formula	system	functional	remark	result
pristine tungsten (110) substrate	surface W atom (bonded to H and 10 W, and to Si of the adsorbate; level with the adsorbate-free surface's top heavy atom; one of 2 alike) beside intact adsorbed SiH2I2, adsorption density 0.88 nm⁻²	PBEsol ΔSCF on r2SCAN+rVV10 geometries	its lab check passed, but had no case like this; at best metastable, as a reacted form is lower	binding energy of the W 4f7/2 photoemission line (zero at the Fermi level, calibrated using one measured line) 31.06 eV; W 4f7/2 core-level shift with respect to the substrate line -0.33 eV
trimethylsilylated α-cristobalite SiO2(101) (2.4 OSiMe3/nm², 2.4 OH/nm²)	W atom (in a molecule with no bond to the surface; bonded to 4 N) of intact adsorbed W(NtBu)2(NMe2)2, adsorption density 0.61 nm⁻²	HSE06 ΔSCF on r2SCAN+rVV10 geometries	its lab check passed, but had no case like this; one of several forms of this termination; its calibration, in a metal, may not carry over; less sure for a transition metal in a compound	W 4f7/2 core-level binding energy (CLBE, from the surface's pre-adsorption vacuum level, aligned to one measured peak) 37.66 eV